DFT results

According to HISS, Rh at a substitutional site in diamond-cubic germanium (Fd-3m) (total spin moment of 1 μB in the 0 charge state and 0 μB in the -1 charge state) (remark: such values missed their lab check) has a free-to-bound emission linewidth at 0 K (electron capture in charge state 0) of 0.11 eV and a 0 K emission peak width (FWHM) for capture of a VBM hole by the -1 charge state of 0.11 eV. At the r2SCAN+rVV10 level, a cluster of 4 Co atoms on TiN(111) where the next N layer is replaced in full by F (lowest-energy 3D or upright configuration) (remark: an idealized termination) shows a r_min(Co-Co) within the cluster of 2.23 Å, a shortest interatomic distance to F in the surface of 2.05 Å, a net Bader charge of the cluster of 0.53 e, a cluster net spin magnetic moment from Hirshfeld analysis of 9.4 μ_B and a binding energy of the cluster to the surface, relative to the free cluster in the same frozen geometry (positive if bound) of 0.98 eV.